First-principles data

Mg4AsBr3Cl2 [P31m, No. 157], neutral V_Mg center (next to 2 As and 3 Br), 30-atom cell | GGA-PBEsol | M_tot per cell: 2 μB | maximum site-projected spin moment: 0.337 μB
Bi3Ni3S8 [R-3m, No. 166] | PET-OMat-S (machine-learned potential) | formation energy per atom: -0.16 eV atom⁻¹